DFT results

[optB86b-vdW] Pb4AlRuTa2O12 in I4/mmm (remark: doubtful): mean density of states in a window of roughly ±0.4 eV centred on EF = 0.201 states/eV per atom, spin polarization around the Fermi energy = -63.29 %
[PBE] Fe3PbSn in R-3m, +1.8% shear strain between [0001] and [1-100]: mean nearest-neighbor separation = 2.614 Å, distance from iron to the closest atom in its first coordination shell = 2.519 Å, longest Fe bond length in the first coordination shell = 2.888 Å